crystal	symmetry	case	functional	remark	²⁵Mg isotropic hyperfine coupling constant [MHz]	²⁵Mg axial hyperfine parameter b (A∥ = a + 2b) [MHz]
MgO	Fm-3m	Pd on Mg's site, charge -1, spin 1/2, about D4h symmetry, nucleus: Mg with 6 O at 1.99 to 2.12 Å, 4.23 Å from the atom with the most spin, mean of 4 alike	DFT-HSE06	the isotropic part lacks core polarization	-3.03	-0.30